DFT results

When In5PSb4 in Imm2 is calculated with DFT-r2SCAN (remark: without LO-TO splitting), the ω_max(Γ) is 299 cm-1.

When InB3N3P in R3m is calculated with GFN1-xTB (tight binding), the calculated Eg is 0.0 eV.

We ran DFT-PBEsol on V4Mo2N3 in C2 and found that its formation enthalpy is -0.9 eV/atom.

We ran HISS on TiTa3C2 in P3m1 and found that its density of states within about 0.2 eV of the Fermi energy is 0.376 states/eV per atom.